Calculated properties

At the RPBE//rev-vdW-DF2 level, Si2Cl6 adsorbed on Si-terminated PtSi(011) (axes b < a < c) precovered with 3.8 CH3 per nm² (cell cross-section 1.58 nm^2) (remark: the same calculation in rev-vdW-DF2 missed its lab check on clean surfaces) shows an E_ads (negative if bound) of 0.46 eV and an adsorption energy difference from the bare surface (positive if weaker) of 0.11 eV.
According to r2SCAN with HSE06 band edges + a polaron self-interaction correction, the Be_Si defect in silicon carbodiimide nitride (Si2CN4) (Aea2) (remark: such peaks were too low in GaN) has a free-to-bound emission peak (radiative electron capture, initial q = -1) of 2.50 eV.
At the r2SCAN on HSE06 geometries level, the Ca_Ga-Va_O associate in beta-gallium sesquioxide (C2/m) (charge 0, spin 1/2, on the O site with 3 Ga at a mean 1.91 Å and the Ga site with 6 O at a mean 2.00 Å, about C1 symmetry, nucleus: O with 3 Ga at 1.83 to 1.95 Å, 1.83 Å from the atom with the most spin) (remark: this charge is never the stable one) shows a ¹⁷O nuclear quadrupole coupling e²Qq/h of 6.55 MHz and a local spin population from Voronoi analysis of 0.067 electrons.
At the HISS level, the Ni_Y defect in bixbyite yttrium sesquioxide (6-coordinate Y site, mean Y–O bond length 2.28 Å, spin-only moments 1 μB (charge -2) and 0 μB (charge -3), charge -3 in a higher-lying local minimum) (remark: it has rearranged away from the named sites; a lower electronic state was found; one charge would lose its carrier to a band) shows a configuration-coordinate difference ΔQ between the q = -2 and q = -3 equilibrium geometries of 5.39 amu^½ Å and a peak atomic displacement for the -2/-3 charge-state pair of 0.62 Å.
At the DFT (PBEsol) level, a single P adatom on Cu(110) (remark: not checked against measurements) shows an adsorption energy relative to the free atom (negative = bound) of -5.251 eV.
According to B3LYP-D4/C-PCM, the saddle point for acidic hydrolysis of the Hf-O bond in HfF3-OHf(OH)3, a cluster model of HfO2, by H3O⁺ in water (3 further explicit waters, etchant at 1 mol/L, hydrolysis; at this point: Hf-O breaks) has a Hf–O distance to the leaving group of 3.056 Å and an imaginary frequency magnitude of 111 1/cm.
At the hybrid DFT (HSE06) level, the Be_C defect in 4H-carborundum (4H polytype, charge -1, spin 1/2, on the quasi-cubic site of C, about Cs symmetry, nucleus: Si with 4 C at 1.86 to 1.90 Å, 4.81 Å from the atom with the most spin, mean of 2 alike) (remark: the isotropic part lacks core polarization) shows an isotropic HFCC of ²⁹Si of -7.57 MHz and a b(²⁹Si) (A∥ = a + 2b) of -1.01 MHz.
At the r2SCAN+rVV10 level, the etch step (*O)3Si(CH3) + HF(g) + H2O(g) → (*O)3SiF + CH4(g) + H2O(g) (HF replacing CH3, with H2O as the proton's relay) on α-cristobalite SiO2(101) surface with 4.9 single silanols/nm² (supercell cross-section 1.63 nm²) (remark: other bonds change too) shows a zero-point energy correction to the barrier relative to the adsorbed reactant of -0.06 eV, a change in zero-point energy from the separated reactants to the transition state of 0.13 eV and a zero-point contribution to ΔE_rxn from separated reactants to separated products of 0.05 eV.
According to hybrid DFT (HSE06), Rh on La's site in rhombohedral LaAlO3 (R-3c) has a r_min(Rh–O), charge state q = +3 of 1.78 Å, a rhodium displacement from the lattice site in the +3 charge state of 0.89 Å, a r_min(Rh–O), charge state q = +2 of 1.76 Å, a rhodium displacement from the lattice site in the +2 charge state of 0.87 Å, a r_min(Rh–O), charge state q = 0 of 1.91 Å and a rhodium displacement from the lattice site in the 0 charge state of 0.98 Å.
According to DFT (r2SCAN), the Va_O-H_i associate in zirconium(IV) silicate (ZrSiO4) (I41/amd) (q = -2, point group C1) has a minimum H-Zr bond distance at the defect in the 96-site cell with one k-point of 1.876 Å and a net spin magnetic moment of 1 μ_B.
At the r2SCAN molecular dynamics level, one impact of a neutral 35 eV Ar atom on Mo(110) covered by a half-monolayer O adlayer in threefold hollows, (2×1) periodicity (incidence along the normal, b = 1.77 Å to O at height 1.1 Å above the top and b = 1.78 Å to O at height 1.1 Å above the top, aimed 0.1 Å from the highest Mo atom, slab at 0 K, depths referenced to the host's highest atom, positive below, negative above) (remark: one trajectory, not a mean) shows a distance from the projectile to the nearest atom at 1 fs of 3.55 Å, a distance from the projectile to the nearest atom at 6 fs of 3.00 Å, a distance from the projectile to the nearest atom at 11 fs of 2.51 Å, a distance from the projectile to the nearest atom at 16 fs of 2.14 Å, a distance from the projectile to the nearest atom at 22.4 fs of 1.59 Å and a distance from the projectile to the nearest atom at 24.7 fs of 1.48 Å.
At the RPBE on rescaled rev-vdW-DF2 geometries level, the Sn_Si defect 3.3 Å beneath the Ni/Si-terminated (010) surface of NiSi (indices refer to a cell with b < a < c) (remark: the same calculation in rev-vdW-DF2 missed its lab check on pure metals) shows a formation energy of substitutional Sn on the Si site (relative to bulk solid α-Sn and Si) of 1.29 eV and a solute segregation energy (zero at the corresponding site 5.0 Å deep, negative where this site is more stable) of -0.12 eV.
According to PBEsol on HSE06 geometries, the Ca_Hf-Sn_Hf associate in monoclinic hafnium(IV) oxide (P21/c) (charge -1, spin 1/2, about C1 symmetry, nucleus: Hf with 7 O at 1.98 to 2.32 Å, 2.09 Å from the atom with the most spin) (remark: this charge is never the stable one) has a local spin population from Voronoi analysis of -0.010 electrons.
According to r2SCAN on r2SCAN+rVV10 geometries, 2H-MoSe2 (P63/mmc) substitutionally doped with oxygen to 6.7×10²⁰ cm⁻³ (2.08% of the selenium sites) (neutral dopants periodically arranged in the layered bulk, cell fixed to the undoped r2SCAN+rVV10 one, spin-orbit interaction omitted) (remark: not checked against measurements) has a number of itinerant carriers in the host bands per dopant of 0.00.
At the hybrid DFT (HSE06) level, the Ca_Al-Ge_Al associate in sapphire (aluminum(III) oxide) (charge +1, spin 1/2, about C1 symmetry, nucleus: Al with 6 O at 1.80 to 2.01 Å, 1.99 Å from the atom with the most spin) shows a local spin population from Voronoi analysis of -0.007 electrons, a spin-up minus spin-down s occupation in the atom's PAW sphere of -0.002 electrons, a Np↑ − Np↓ in the atom's PAW sphere of -0.003 electrons and an atomic d spin population ρd (PAW sphere) of -0.002 electrons.
According to DFT (PBEsol), the band of the O-H stretch of OH bonded to Ga and In (one mode per cell) at the reacting site before the step O-SiH2(NEt2)* + H2O → O-SiH2(OH)* + HNEt2 (earlier: SiH2(NEt2)2 binds at O-H and loses NEt2 as HNEt2) on amorphous InGaZnO4 with 6.9 OH/nm² (supercell cross-section 1.2 nm²) (remark: not checked against measurements; one small patch, and a learned potential made the glass) has an out-of-plane IR intensity per cell of 13 km/mol.
At the ωB97M-V//ωB97X-D3(BJ) level, the gas-phase dissociation Hf(NMe2)3(OH)⁺ → Hf(NMe2)2(OH) + NMe2⁺ (rearranged) (remark: not checked against measurements) shows a 0 K dissociation energy of 2.79 eV.
At the harmonic transition-state theory on optB88-vdW//rev-vdW-DF2 level, the reaction AlCpI2* → AlI2* + (Cp)* on Al/Ir-terminated IrAl(110) (remark: the same calculation in rev-vdW-DF2 missed its lab check on barriers; an adsorbate's ring lies on the surface, and has nearly left its metal; further bonds break past the saddle) shows a log₁₀ of the forward rate constant kf (s⁻¹) at 200 °C of 6.2, a log₁₀ of the forward rate constant kf (s⁻¹) at 300 °C of 7.5 and a log₁₀ of the forward rate constant kf (s⁻¹) at 400 °C of 8.4.
At the B3LYP-D4/C-PCM level, the second saddle point along the reaction coordinate for Si–O cleavage by OH⁻ in water (SiO2 modeled as a Si(OSiH3)F2-OSiH3 cluster) (6 further explicit waters, etchant at 1 mol/L, associative path; at this point: Si-O forms) shows a Si–O distance to the leaving group of 1.726 Å, an imaginary frequency magnitude of 65 1/cm, an incipient Si–O bond length of 2.593 Å and a ∠(incoming group···central atom–leaving group) of 83 degrees.
At the HSE06 on r2SCAN+rVV10 geometries level, the nonpolar orthorhombic Pbcn polymorph of HfO2 at cation fractions of 6.25% Si and 6.25% Ti (no applied stress, one SQS realization with cell contents Hf28Si2Ti2O64) (remark: not checked against measurements) shows a calculated band gap Eg (counting any defect levels) of 5.00 eV.
At the DFT (r2SCAN) level, La on Hf's site next to a vacancy of O in HfSiO4 (I41/amd) (in its lowest form at each charge) (remark: not checked against measurements) shows a lowest diagonal component of the elastic dipole tensor in its principal axes, for charge state -1 and a Fermi level at the valence band edge (positive if it swells the crystal) of 13.4 eV, a middle principal elastic dipole moment at charge -1, Fermi level at VBM (sign convention: positive expands the crystal) of 20.9 eV and a highest principal component of the elastic dipole tensor, P_max (charge state -1, Fermi level at the valence band maximum, positive for expansion of the host) of 21.5 eV.
At the PW6B95-D3(BJ)//ωB97X-D3(BJ) level, the exchange reaction Si(CH2CH3)(CH3)3(g) + Zn(C2H5)2(g) → Si(CH2CH3)2(CH3)2(g) + Zn(C2H5)(CH3)(g) (remark: not checked against measurements) shows a reaction enthalpy ΔHr (298 K) of -9.9 kJ mol⁻¹.
At the DFT (r2SCAN) level, an In atom (bonded to 5 O; 2.78 Å from the defect) at an O vacancy (charge +2; the missing O was bonded to 3 In and 1 Zn; nearest metals Zn at 2.1 Å, In at 2.5 Å, In at 2.6 Å, In at 2.8 Å and Zn at 3.1 Å) in amorphous InGaZnO_x (In/Ga/Zn molar ratio 5/1/3) (remark: such values missed their lab check, which had only other elements; a learned potential made the glass; includes a lasting rearrangement of the glass) shows a ¹¹⁵In C_Q of -134 MHz and an electric-field-gradient (EFG) asymmetry η of 0.88.
According to DFT (PBEsol), the band of the C-H stretch of CH3 bonded to N (the higher in wavenumber of 2 such; one mode per cell) at the reacting site after the step SiMe3(NMe2) → SiMe3* + NMe2* on bare (0001) facet of β-phase Si3N4 (supercell cross-section 1.5 nm²) (remark: not checked against measurements; the product may have lower forms) has an out-of-plane IR intensity per cell of 0.1 km/mol.